Calculated properties

PBEsol run on Hf0.5Zr0.5O2 in the tetragonal P42/nmc structure with Pr replacing 18.8% of the cations, charge-balanced by vacancies on 4.69% of the O sites, zero stress, one Hf13Zr13Pr6O61 special quasirandom structure (SQS) (remark: not checked against measurements; the tetragonal cell is distorted, and is tetragonal only on average; nearer to cubic than to tetragonal) finished: shortest pseudocubic lattice parameter = 5.158 Å, median of the three pseudocubic lattice parameters = 5.167 Å, pseudocubic long-axis length = 5.184 Å
LDA run on Y/V-codoped ZrO2 in the antipolar Pbca phase, 6.25 cation% Y and 6.25 cation% V, zero stress, one Zr28Y2V2O64 special quasirandom structure (SQS) (remark: not checked against measurements) finished: shortest pseudocubic lattice parameter = 4.979 Å, median of the three pseudocubic lattice parameters = 5.027 Å, pseudocubic long-axis length = 5.197 Å
HSE06 run on vacancy-compensated Tb-doped HfO2 (monoclinic, P21/c) with 6.25% Tb on cation sites and 1.56% vacancies on O sites, zero stress, one Hf30Tb2O63 special quasirandom structure (SQS) (remark: not checked against measurements) finished: shortest pseudocubic lattice parameter = 5.164 Å, median of the three pseudocubic lattice parameters = 5.187 Å, pseudocubic long-axis length = 5.328 Å
r²SCAN+rVV10 run on Al-doped antipolar orthorhombic Pbca Hf0.5Zr0.5O2 with 6.25% Al on the cation sites and 1.56% charge-compensating O vacancies on the O sites, on a (001) polar-phase template at +1% epitaxial strain, in its own energetically favored orientation, one Hf15Zr15Al2O63 quasirandom configuration (remark: not checked against measurements) finished: shortest pseudocubic lattice parameter = 4.959 Å, median of the three pseudocubic lattice parameters = 5.069 Å, pseudocubic long-axis length = 5.293 Å